Calculations on CrO(PO4) (P4/n) with Boltzmann equation in r2SCAN+U+rVV10 yield an off-diagonal share of the phonon thermal conductivity at 300 K in an r2SCAN+U BTE calculation of 2.39 % and an avg. phonon Γ/ω (r2SCAN+U+vdW, 300 K) of 1.1 %. With Boltzmann equation in r2SCAN+U, we obtain for Mn2 O5 Y1 (Pbam) an off-diagonal share of the phonon thermal conductivity at 300 K in an r2SCAN+U BTE calculation of 4.10 % and a mean relative phonon linewidth at 300 K (BTE, r2SCAN+U) of 1.05 %. With Boltzmann equation in r2SCAN+U, we obtain for Ni3(PO4)(P2O7) (P21/c) an off-diagonal share of the phonon thermal conductivity at 300 K in an r2SCAN+U BTE calculation of 10.67 % and a mean relative phonon linewidth at 300 K (BTE, r2SCAN+U) of 1.55 %. With Boltzmann equation in r2SCAN+U, we obtain for Bi4 Fe3 Mn1 O12 (P1) an off-diagonal share of the phonon thermal conductivity at 300 K in an r2SCAN+U BTE calculation of 25.00 % and a mean relative phonon linewidth at 300 K (BTE, r2SCAN+U) of 4.90 %.